DFT results

r²SCAN predicts that Li3DySb2 [No. 164] has a wavelength at the reflectance minimum of 470 nm and a dip reflectivity R_dip of 37 %.

r²SCAN gives La3Ir7Ga2 [No. 166] a number of electrons in occupied 4s states per Ga atom of 1.1, a normalized first moment of the occupied Ga 4s projected density of states about EF of -7.38 eV, a number of electrons in occupied 4p states per Ga atom of 2.1 and a normalized first moment of the occupied Ga 4p projected density of states about EF of -4.07 eV.

r²SCAN predicts that Y2Mn3Si5 [No. 8] has an average Bader charge of Y of 1.66 e, an average Bader charge of Mn of -0.02 e and an average Bader charge of Si of -0.65 e.

r2SCAN+rVV10 predicts that AcS2 [P21/c] has a number of electrons in occupied 6d states per Ac atom of 1.8, a number of electrons in occupied 5f states per Ac atom of 0.5, a mean energy of the filled actinium 5f states measured from the valence band edge of -3.03 eV, a number of electrons in occupied 3p states per S atom of 4.5 and a mean energy of the filled sulfur 3p states measured from the valence band edge of -2.47 eV.

r2SCAN+rVV10 gives LaPTe [No. 62] a L* of 68, a redness (a*) of 1, a CIE b* of -5 and a colour coordinate C* (CIELAB) of 5.

r2SCAN+rVV10 gives WMoSeS3 [No. 156] a band-gap shift per unit pressure of -26.5 meV/GPa, a calculated hydrostatic deformation potential of the gap (dE_g/dlnV) of 1.08 eV, a calculated dE_g^dir/d ln V of -1.69 eV and a bulk modulus (K) of 40.6 GPa.

r²SCAN gives V4WMn5 [No. 123] a magnetization of 0.22 T and a spin polarization at the Fermi level of 39 %.

r²SCAN gives SrAgGa2Si [Imm2] a worst-axis resistivity scaling figure of merit ρ0 × λ of 31.9 ×10⁻¹⁶ Ω m².

r2SCAN+rVV10 gives RhTi2Se6 [C2/m] a number of electrons in occupied 4d states per Rh atom of 7.9, a normalized first moment of the occupied Rh 4d projected density of states about EF of -3.00 eV, a number of electrons in occupied 3d states per Ti atom of 2.7, a normalized first moment of the occupied Ti 3d projected density of states about EF of -2.72 eV, a number of electrons in occupied 4p states per Se atom of 4.4 and a normalized first moment of the occupied Se 4p projected density of states about EF of -2.97 eV.

r2SCAN+rVV10 gives Cs2RhCl6 [No. 225] an electron DOS effective mass of 2.7 m_0, an effective conduction band density of states (300 K) of 1.1e+20 per cm³, a spacing of the two lowest conduction bands in the spin channel of the CBM of 2.04 eV, an energy separation to the opposite-spin conduction band minimum of 1.66 eV, a hole effective mass of 4.6 m_0 and a DOS effective mass m*_DOS (holes) of 5.3 m_0.

HSE predicts that Ba8Ti3Nb4O24 [No. 156] has a calculated bandgap of 3.56 eV.

r2SCAN+U gives Ac2FeNpO8 [No. 2] a magnetization of 0.19 T.

r²SCAN gives CaY4S4 [No. 12] a ⟨V_Bader⟩(Ca) of 12.6 Å3, a ⟨V_Bader⟩(Y) of 20.9 Å3 and a ⟨V_Bader⟩(S) of 28.1 Å3.

r²SCAN predicts that YRhGa4Al [P4/mmm] has a number of electrons in occupied 4d states per Y atom of 2.5, a normalized first moment of the occupied Y 4d projected density of states about EF of -2.88 eV, a number of electrons in occupied 4d states per Rh atom of 8.4, a normalized first moment of the occupied Rh 4d projected density of states about EF of -3.11 eV, a number of electrons in occupied 4s states per Ga atom of 1.1 and a normalized first moment of the occupied Ga 4s projected density of states about EF of -6.75 eV.

r²SCAN gives BaRhIn5 [No. 123] a hyperbolic window width of 0.00 eV and a mean ε2 over 800–2500 nm (interband only, no Drude term) of 38.

r²SCAN gives Ni7Rh2Cu [P-1] a net spin moment of 0.70 Bohr magnetons per atom.

r²SCAN predicts that Ag2TeSeS2 [No. 9] has a number of electrons in occupied 4d states per Ag atom of 9.8, a mean energy of the filled silver 4d states measured from the valence band edge of -3.24 eV, a number of electrons in occupied 5s states per Te atom of 1.8, a mean energy of the filled tellurium 5s states measured from the valence band edge of -12.19 eV, a number of electrons in occupied 5p states per Te atom of 3.2 and a number of electrons in occupied 4p states per Se atom of 4.7.

r²SCAN gives Y3Zn9In2 [No. 71] an average Bader charge of Y of 1.64 e, an average Bader charge of Zn of -0.48 e and an average Bader charge of In of -0.30 e.

r²SCAN predicts that Pd5Al2 [No. 72] has a reflectivity for light of wavelength 450 nm of 53 %, a reflectivity for light of wavelength 550 nm of 55 %, a reflectivity for light of wavelength 633 nm of 57 % and a reflectivity for light of wavelength 650 nm of 58 %.

r²SCAN predicts that NbCoRu [C2/m] has a Vzz at the Nb nucleus of 1.16 ×10²¹ V/m², a niobium electric field gradient (EFG) asymmetry parameter of 0.70, a magnitude of e²qQ/h at the Nb site of 9.01 MHz, a highest nuclear quadrupole resonance frequency of niobium of 1.44 MHz, a Vzz at the Co nucleus of -2.88 ×10²¹ V/m² and a cobalt electric field gradient (EFG) asymmetry parameter of 0.88.

r²SCAN gives Ca2MgPd3 [No. 166] a 11 component of the elastic stiffness tensor in Voigt notation of 132 GPa, a 12 component of the elastic stiffness tensor in Voigt notation of 49.3 GPa, a 13 component of the elastic stiffness tensor in Voigt notation of 50.5 GPa, a 33 component of the elastic stiffness tensor in Voigt notation of 135 GPa, a 44 component of the elastic stiffness tensor in Voigt notation of 19.9 GPa and a 14 component of the elastic stiffness tensor in Voigt notation of 5.6 GPa.

r2SCAN+U+rVV10 gives Mn3(SeO3)4 [No. 2] a distance to the convex hull of 42 meV per atom and a D_calc of 4.22 g/cm³.

r2SCAN+rVV10 gives Ba4PN [No. 10] an average Bader charge of Ba of 1.00 e, an average Bader charge of P of -1.85 e and an average Bader charge of N of -1.86 e.

r²SCAN predicts that Ba2MgPt4Ga3 [No. 115] has a volume-normalised absorption cross-section of a small spherical particle in water over 400–700 nm of 26 μm²/μm³ and a volume-normalised absorption cross-section of a small spherical particle in water over 700–1350 nm of 6.7 μm²/μm³.

r²SCAN predicts that SrMgSn2 [Pnma] has a minimum Mg–Sn interatomic distance of 2.80 Å and a minimum Sr–Sn interatomic distance of 3.46 Å.

r2SCAN+rVV10 gives HgSbAs [No. 156] a minimum Sb–As interatomic distance of 2.75 Å and a minimum Hg–As interatomic distance of 3.02 Å.

r²SCAN predicts that Fe14CoGa [No. 65] has a magnetization of 2.38 T and a spin polarization at the Fermi level of -35 %.

r²SCAN gives Ti6Ni5Ru [No. 12] a ΔEf of -0.42 eV/atom.

r²SCAN predicts that Li2BiNpSe4 [P2/m] has a Np local moment of 3.73 μ_B.

HSE predicts that SrAg2PdF6 [No. 14] has a calculated bandgap of 3.14 eV.

r²SCAN predicts that LaMgIn6 [No. 123] has an unscreened Drude plasma energy of 5.90 eV, a position of the lowest plasmon resonance of 11.49 eV, a Q_LSP (−ε′/ε″) at 633 nm of 1.4, an opaque-surface solar absorptance α_sol of 20 %, a luminous transmittance of a 10 nm thick film of 20 % and a hyperbolic window width of 0.00 eV.

r²SCAN predicts that SrPd5Sb2 [Immm] has an interband ε2 at 0.5 eV of 73, an interband ε2 at 0.75 eV of 37, an interband ε2 at 1 eV of 26, an interband ε2 at 1.25 eV of 19, an interband ε2 at 1.5 eV of 17 and an interband ε2 at 2 eV of 13.